Si(100)-(2×1), with one H on each dimer atom, carrying the product of Si-H* + MoCl5 → Si-MoCl4* + HCl, H2 adsorbed, in-plane cell area 1.18 nm²; transition-state theory on r²SCAN+rVV10 (remark: not checked against measurements); log10 of the pre-exponential factor for molecular desorption in s⁻¹ at 250 °C 11.7; log10 of the first-order rate constant for molecular desorption in s⁻¹ at 150 °C 12.4; log10 of the first-order rate constant for molecular desorption in s⁻¹ at 250 °C 12.3; log10 of the first-order rate constant for molecular desorption in s⁻¹ at 350 °C 12.2; log10 of the first-order rate constant for molecular desorption in s⁻¹ at 450 °C 12.1